Compound  Space group  System  Method  Remark  Result
polar orthorhombic hafnium dioxide  Pca2_1, #29  Mg–H defect pair (Mg_Hf–H_i), charge -1, C1 symmetry, local vibrational mode: the highest of 2, mainly a stretch of O-H  PBEsol at r2SCAN's lattice  -  harmonic frequency 3451 cm-1
the gas-phase ligand exchange Al(CH3CH(CH3)O)(CH3)2 + GeH4 → AlH(CH3)2 + GeH3OCH(CH3)2  -  -  ωB97X-D3(BJ)  -  298 K reaction entropy at 1 bar 20.0 J/(mol K); ZPE correction to ΔH_rxn -1.3 kJ/mol
symmetric Σ7 (321)[-111] tilt grain boundary in RuAl (CsCl structure) decorated with Mn on Ru sites  -  1.0 solute atoms per nm²  LDA + Landauer transport  the same calculation in r2SCAN missed its lab check on pure metals' clean boundaries; what a magnetic solute adds depends strongly on the functional; may not be converged  solute-induced increase in specific grain boundary resistance -0.010 fΩ m²; specific resistance 1.06 fΩ m²; mean electron reflection probability 59.1 %; area-normalized Landauer conductance 0.5591 ×10¹⁵ S/m²
Mo3Si  Pm-3n  Nb migration by the interstitial mechanism  PBEsol on r2SCAN geometries  not checked against measurements  activation energy for migration in three dimensions 1.56 eV; highest saddle-point energy along the Nb diffusion path relative to bulk Nb 8.89 eV; energy cost of the true interstitial over the most stable form, where it replaces a host atom on its site 1.03 eV; direct interstitial hopping barrier (no intermediate substitutional configuration) 0.99 eV
amorphous In-Ga oxide (In:Ga = 1:2)  -  O atom (bonded to 3 Ga; 3.78 Å from the defect) at interstitial H (charge +1; as a hydroxyl; nearest metals Ga at 2.4 Å, Ga at 2.5 Å, In at 3.0 Å, Ga at 3.2 Å and Ga at 3.3 Å)  HSE06 on r2SCAN geometries  such values missed their lab check; a learned potential made the glass; includes a lasting rearrangement of the glass  ¹⁷O NMR quadrupolar coupling parameter C_Q 4.35 MHz
monoclinic ZrO2  P21/c  Mn on Zr's site, charge +2, spin 1/2, about C1 symmetry, nucleus: Zr with 7 O at 2.03 to 2.33 Å, 3.94 Å from the atom with the most spin  r2SCAN on HSE06 geometries  the ground state is unsure; may be spin-contaminated  Voronoi spin population of the atom 0.023 electrons
WOF4(ads) → WF4(ads) + O(ads) on Si-terminated tetragonal WSi2(112), N(CH3)2-precovered at 3.2 nm⁻²  -  1.24 nm² cell  optB88-vdW//rev-vdW-DF2  the same calculation in rev-vdW-DF2 missed its lab check on clean surfaces' barriers; the barrier may be too high, as the path starts above the reactants' lowest state; the surface itself rearranges; a lower path, on which other bonds change too, may exist; only an estimate, as no saddle converged; the clean surface's value is doubtful; further bonds break past the saddle  transition-state energy relative to that on the clean surface, both referenced to the gas phase -0.75 eV
zincblende zinc(II) sulfide  F-43m, #216  interstitial Fe (Fe_i)  HSE06 hybrid DFT  -  d_min(Fe–S), q = +2 2.32 angstrom; d_min(Fe–S), q = +1 2.33 angstrom; d_min(Fe–S), q = 0 2.22 angstrom
magnesium monoxide  -  Al–vacancy defect pair (AlMg–VMg), charge +1, spin 1, about C2v symmetry, nucleus: Mg with 6 O at 2.01 to 2.23 Å, 2.23 Å from the atom with the most spin, mean of 2 alike  HSE06 hybrid DFT  the isotropic part lacks core polarization  isotropic hyperfine constant a(²⁵Mg) 2.79 MHz; anisotropic ²⁵Mg hyperfine coupling constant b (A∥ = a + 2b) -0.43 MHz
amorphous In2O3  -  In atom (bonded to 5 O; 3.40 Å from the defect) at interstitial H (charge -1; as a hydroxyl; nearest metals In at 2.5 Å, In at 2.6 Å, In at 2.8 Å, In at 2.8 Å and In at 3.0 Å)  LAK on r2SCAN geometries  such values missed their lab check, which had only other elements; a learned potential made the glass; it may ionize in a larger cell; metals trap two of the electrons, and in HSE06 such forms are almost never as stable as charge +1; includes a lasting rearrangement of the glass  nuclear quadrupole interaction constant C_Q(¹¹⁵In) 144 MHz
hafnium zirconate  Pc, #7  Si–Sr defect pair (SiHf–SrHf), polar orthorhombic phase, Hf and Zr in alternate (001) planes, charge -1, spin 1/2, about C1 symmetry, nucleus: Si with 4 O at 1.66 to 1.68 Å, part of the defect, 3.02 Å from the atom with the most spin  HSE06 hybrid DFT  this charge is never the stable one  Voronoi spin population of the atom -0.002 electrons; s-orbital spin population in the atom's PAW sphere -0.002 electrons; N_p↑ − N_p↓ in the atom's PAW sphere -0.003 electrons; N_d↑ − N_d↓ in the atom's PAW sphere 0.002 electrons
rutile titanium(IV) oxide  P4_2/mnm, #136  interstitial Cl (Cl_i)  r2SCAN meta-GGA  -  Q_Bader(Cl), q = +3 1.12 e
C on O's site with added H near the interface of amorphous SiO2 on amorphous InGaZnO4  -  1.2 Å into the amorphous SiO2 from interface 1  HSE06 hybrid DFT  one site in one model; the passivant doesn't stay bonded at the defect  total spin magnetic moment (q = +3) 0.00 μB
an extra N atom in amorphous Ti35Al15N50  -  mean over cells  r2SCAN meta-GGA  not checked against measurements; an unconverged hop may be higher; exchange with the host's own atoms wasn't searched, and may be easier; a learned potential made the glass  ZPE contribution to the permeation activation energy, referenced to N2 molecules in the gas phase 0.00 eV; quantum zero-point correction to the diffusion activation energy -0.02 eV
osmium monosilicide  Pm-3m, #221  freestanding NW (wire axis ∥ [111], D = 0.87 nm), 24 atoms per repeat, as Os12Si12, 300 K, current along the wire  PBEsol on rescaled r2SCAN geometries  not checked against measurements  ballistic Landauer conductance at μ − E_F = -0.2 eV 8.95 G₀; ballistic Landauer conductance at μ − E_F = -0.1 eV 8.36 G₀; ballistic Landauer conductance at μ − E_F = +0.1 eV 5.01 G₀; ballistic Landauer conductance at μ − E_F = +0.2 eV 4.42 G₀
alpha-aluminium oxide  -  Mg–Mg defect pair (MgAl–MgAl), charge +1, spin 3/2, about C1 symmetry  HSE06 hybrid DFT  the ground state is unsure  total spin population on the Al atoms -0.05 electrons; total spin population on the Mg atoms 0.01 electrons; total spin population on the O atoms 3.04 electrons